Crystal & Theory & Remark & Result \\
\hline
Sb (0001) grown on cubic ZnS (111)A, fit 2 & r2SCAN+rVV10 & this method failed a lab check: work of separation & work of separation (WoS) 0.332 J m⁻² \\
Al (111) grown on CaBr2 (110) & r2SCAN+rVV10 & - & smallest cross-interface atomic separation 3.07 angstrom; dipole-induced potential shift at the interface 0.210 eV \\